DFT results

RhNi4 (Immm) by DFT (PBE) → net magnetic moment 0.66 μB/atom
MnBi (P63/mmc), (11-20) surface, 6.2 Å film by DFT (PBEsol) → net magnetic moment 1.76 μB/atom
Ru2CoNi (Pmmm) by DFT (PBEsol) (remark: doubtful) → net magnetic moment 0.33 μB/atom
CdMnTe2 (P-3m1) by DFT (PBE) (remark: not the ground state) → net magnetic moment 1.22 μB/atom
CoNiBr4 (C2/m), sheet, 2 monolayers by rev-vdW-DF2 → net magnetic moment 0.81 μB/atom
InTiF4 (P-43m), (110) facet, 7.2 Å thick film by r2SCAN meta-GGA → net magnetic moment 0.17 μB/atom
CrI2 (Cmc21) by PBE+D3(BJ) → net magnetic moment 1.33 μB/atom
MnRuAs (P-62m) by DFT (PBE) → net magnetic moment 1.33 μB/atom; vs lab value: saturation moment per atom = 1.3 μB (Fe2P type)
ilmenite nickel titanate, (0001) facet, 18.4 Å thick film by DFT (PBEsol) → net magnetic moment 0.40 μB/atom
ZrVS4 (Pc) by PBEsol+U → net magnetic moment 0.18 μB/atom
CoFe (R-3m), (11-20) facet, 5.0 Å thick film by DFT (PBE) → net magnetic moment 2.23 μB/atom
CoCu (P-6m2), (11-20) facet, 5.0 Å thick film by DFT (PBEsol) → net magnetic moment 0.90 μB/atom